First-principles data

| crystal | space group | system | functional | remark | result |
|---|---|---|---|---|---|
| Hf3NbCN2 | Imm2 | (010) surface, 9.0 Å film | PBEsol | - | density of states within about 0.2 eV of the Fermi level 0.526 states/eV per atom |
| Sc₂AuGa₃ | P3m1, no. 156 | (112̄0) slab, 10.8 Å slab | r2SCAN | - | density of states within about 0.2 eV of the Fermi level 0.514 states/eV per atom |
| ordered ScPtGa₁.₅Al₀.₅ | Cm, no. 8 | (010) slab, 6.3 Å slab | r2SCAN | - | density of states within about 0.2 eV of the Fermi level 0.645 states/eV per atom |
| AgCu5 | Cmmm | (010) surface, 10.9 Å film | HISS | doubtful | density of states within about 0.2 eV of the Fermi level 0.184 states/eV per atom |
| Y₂Pt₃Cu | P6₃/mmc, no. 194 | (101̄0) slab, 4.7 Å slab | r2SCAN | - | density of states within about 0.2 eV of the Fermi level 0.642 states/eV per atom |
| MgIrP | Pnma, no. 62 | (100) slab, 9.5 Å slab | r2SCAN | - | density of states within about 0.2 eV of the Fermi level 0.348 states/eV per atom |
| LiNbO3-type LiReO₃ | - | - | r2SCAN | - | density of states within about 0.2 eV of the Fermi level 0.459 states/eV per atom |
| rutile VO₂ | - | (110) slab, 12.8 Å slab | r2SCAN+D3(BJ)-ATM | - | density of states within about 0.2 eV of the Fermi level 0.293 states/eV per atom; spin polarisation near the Fermi level 100 %; largest spin moment on one atom 1.082 μB |
| Hf3Ru2Ni | P4/mmm | (110) surface, 4.5 Å film | HSE06 | - | density of states within about 0.2 eV of the Fermi level 0.496 states/eV per atom |
| Ir₄Ni₅ | I4/mmm, no. 139 | - | LDA | - | density of states within about 0.2 eV of the Fermi level 1.595 states/eV per atom |
| Rh₃Pt | I4/mmm, no. 139 | (100) slab, 5.7 Å slab | HISS | - | density of states within about 0.2 eV of the Fermi level 0.772 states/eV per atom |
| Co₂AlSi | Fm3̄m, no. 225 | (110) slab, 5.9 Å slab | PBEsol | - | density of states within about 0.2 eV of the Fermi level 0.631 states/eV per atom; largest spin moment on one atom 0.000 μB |
| Ba₂ScO₄ | I4/mmm, no. 139 | (001) slab, 13.2 Å slab | PBEsol | - | density of states within about 0.2 eV of the Fermi level 1.190 states/eV per atom |
| Co₂PdNi₅ | R3m, no. 160 | - | r2SCAN | - | density of states within about 0.2 eV of the Fermi level 1.097 states/eV per atom; spin polarisation near the Fermi level -73.90 %; largest spin moment on one atom 1.976 μB |
| Sc₆Te₃SeS₂ | C2/m, no. 12 | (010) slab, 17.4 Å slab | r2SCAN | - | density of states within about 0.2 eV of the Fermi level 0.618 states/eV per atom |
| HfCoSi | I4/mmm | - | HSE06 | - | density of states within about 0.2 eV of the Fermi level 0.426 states/eV per atom |
| AuAg₂ | Immm, no. 71 | (100) slab, 10.0 Å slab | HSE06 | doubtful | density of states within about 0.2 eV of the Fermi level 0.193 states/eV per atom |
| MgLa₂Al | P4/mmm, no. 123 | (110) slab, 10.7 Å slab | PBEsol | doubtful: the cells may differ in a second way, such as a distortion that only some of them made, so their differences needn't come from the stated change | density of states within about 0.2 eV of the Fermi level 1.180 states/eV per atom |
| Ti₂TaIr | P4/mmm, no. 123 | (110) slab, 4.4 Å slab | HSE06 | - | density of states within about 0.2 eV of the Fermi level 0.470 states/eV per atom |
| IrRhNi₂Al₄ | R3̄m, no. 166 | (112̄0) slab, 8.3 Å slab | HSE06 | - | density of states within about 0.2 eV of the Fermi level 0.262 states/eV per atom |
| Ti4Pd4Au3 | I4/mmm | (101) surface, 9.9 Å film | r2SCAN+SOC | - | density of states within about 0.2 eV of the Fermi level 0.916 states/eV per atom |
| Hf5RuRh4 | P4/mmm | (110) surface, 4.6 Å film | PBEsol | doubtful | density of states within about 0.2 eV of the Fermi level 0.645 states/eV per atom |
| Rh₃Sn | Pm3̄m, no. 221 | (111) slab, 4.5 Å slab | rev-vdW-DF2 | - | density of states within about 0.2 eV of the Fermi level 1.301 states/eV per atom |
| SrMg₂Rh | R3m, no. 160 | (112̄0) slab, 4.6 Å slab | PBEsol | - | density of states within about 0.2 eV of the Fermi level 0.536 states/eV per atom |